Computed values

ruthenium replacing aluminum at a Σ9 (221)/[11̄0] symmetrical tilt grain boundary in RuAl with the CsCl structure, 1.25 solute atoms/nm² by r2SCAN (remark: not checked against measurements) => segregation energy from the same sort of site in bulk RuAl (negative if bound) (most stable site) -0.22 eV